According to r2SCAN meta-GGA, LiPo4Te3 [Pbam, orthorhombic] (wavelength: 633, thickness: 10) has an a* of 0.00, a b* of 1, a C*ab of 1, a total solar absorptance of a smooth, flat surface of 6 %, a luminous transmittance in daylight (10 nm film) of 39 % and a spectral bandwidth of optical hyperbolicity of 0.00 eV.
According to DFT (PBEsol), half-Heusler MgCuSn (wavelength: 800, thickness: 10) has an a* of -3, a b* of -31, a C*ab of 31, a total solar absorptance of a smooth, flat surface of 33 %, a luminous transmittance in daylight (10 nm film) of 41 % and a spectral bandwidth of optical hyperbolicity of 0.00 eV.
According to r2SCAN meta-GGA, rubidium barium oxide (Rb2Ba2O) [P63/mmc, hexagonal] (wavelength: 633, thickness: 10) has an a* of -6, a b* of 10, a C*ab of 12, a total solar absorptance of a smooth, flat surface of 50 %, a luminous transmittance in daylight (10 nm film) of 69 % and a spectral bandwidth of optical hyperbolicity of 0.00 eV.
At the r2SCAN meta-GGA level, sodium chromium oxide (Na9Cr5O10) [P-3m1, trigonal] (wavelength: 633, thickness: 10) shows an a* of 39, a b* of 11, a C*ab of 40, a total solar absorptance of a smooth, flat surface of 54 %, a luminous transmittance in daylight (10 nm film) of 89 % and a red-green coordinate a* minus yellow-blue coordinate b* of 28.
According to r2SCAN meta-GGA, Sr2Ti2O5 [P42/mmc] (wavelength: 633, thickness: 10) has an a* of 3, a b* of -12, a C*ab of 12, a total solar absorptance of a smooth, flat surface of 68 %, a luminous transmittance in daylight (10 nm film) of 94 % and a spectral bandwidth of optical hyperbolicity of 0.51 eV.
At the DFT (PBEsol) level, Li13Mg3Pd5Ge5Te3 [R3m] (wavelength: 633, thickness: 10) shows an a* of 3, a b* of -21, a C*ab of 21, a total solar absorptance of a smooth, flat surface of 48 %, a luminous transmittance in daylight (10 nm film) of 75 % and a spectral bandwidth of optical hyperbolicity of 0.19 eV.
At the r2SCAN meta-GGA level, scandium titanium nitride (Sc15Ti16N32) [P-4m2, tetragonal] (wavelength: 633, thickness: 10) shows an a* of -12, a b* of -13, a C*ab of 18, a total solar absorptance of a smooth, flat surface of 51 %, a luminous transmittance in daylight (10 nm film) of 72 % and a spectral bandwidth of optical hyperbolicity of 0.00 eV.
At the DFT (PBEsol) level, K2HfTe2Cl [P-3m1, trigonal] (wavelength: 555, thickness: 200) shows an a* of 6, a b* of -3, a C*ab of 7, a total solar absorptance of a smooth, flat surface of 71 %, a luminous transmittance in daylight (200 nm film) of 11 % and a spectral bandwidth of optical hyperbolicity of 0.63 eV.